Simulation summary

At the MACE-MPA-0 (machine-learned potential) level, TaW2MoN4 (P-3m1) (-2.4% biaxial strain in the (0001) plane, other dimensions held) shows a strain energy of 41.55 meV atom⁻¹ and a half-trace of the in-plane stress tensor (compression negative) of -29.38 GPa.
According to PET-OMat-S (machine-learned potential), ordered Mg0.75Zn0.25O (Pm-3m) (uniaxial strain ε = -0.5% along [110]) has a strain energy of 0.213 meV atom⁻¹ and a uniaxial stress σ (positive in tension) of -1.363 GPa.
At the PET-MAD-S 1.6+D3(BJ) (machine-learned potential) level, ZnSnO3 (R3m) (+1.2% biaxial strain parallel to (0001)) shows a strain energy of 2.312 meV atom⁻¹ and a half-trace of the in-plane stress tensor (compression negative) of 2.780 GPa.
At the PET-OMat-S (machine-learned potential) level, Ti4Co5Ni (P4/mmm) (+1% biaxial strain parallel to (110)) shows a strain energy of 2.226 meV atom⁻¹ and a half-trace of the in-plane stress tensor (compression negative) of 2.734 GPa.
According to SevenNet-l3i5 (machine-learned potential), ordered RuGe0.2Si0.8 (R-3m) (applied [1-100]–[11-20] shear of +2.4%) has a strain energy of 1.324 meV atom⁻¹ and a shear stress of 1.363 GPa.
At the PET-MAD-S 1.6 (machine-learned potential) level, WMo3N4 (C2/m) (+2.4% biaxial strain in the (100) plane, other dimensions held) shows a strain energy of 22.45 meV atom⁻¹ and a half-trace of the in-plane stress tensor (compression negative) of 14.60 GPa.
At the Stillinger-Weber (force field) level, tiemannite (HgSe) (+0.75% biaxial strain parallel to (001)) shows a strain energy of 0.607 meV atom⁻¹ and a half-trace of the in-plane stress tensor (compression negative) of 0.458 GPa.
According to SevenNet-l3i5 (machine-learned potential), WGeSi (Cm) (-4.5% strain along the [010] axis, no transverse cell relaxation) has a strain energy of 29.62 meV atom⁻¹ and a uniaxial stress σ (positive in tension) of -15.19 GPa.
According to DFT-LDA, α-BaSnP2O8 (uniaxial strain ε = +2.4% along [001]) (remark: doubtful: it includes the strain energy of another functional's geometry) has a strain energy of 4.248 meV atom⁻¹.
According to GGA-PBEsol, Ga2NAs (P3m1) (under biaxial strain of +2.4% in the (0001) plane, other dimensions fixed) has a strain energy of 12.24 meV atom⁻¹ and a half-trace of the in-plane stress tensor (compression negative) of 4.712 GPa.
At the GGA-PBE level, ordered Ge0.5Si0.5O2 (Cmmm) (-0.75% biaxial strain parallel to (001)) shows a strain energy of 1.421 meV atom⁻¹ and a half-trace of the in-plane stress tensor (compression negative) of -3.162 GPa.
According to non-SCC DFTB (tight binding), SiC2 (P-3m1) (+1% biaxial strain in the (0001) plane, other dimensions held) has a strain energy of 3.477 meV atom⁻¹ and a half-trace of the in-plane stress tensor (compression negative) of 5.806 GPa.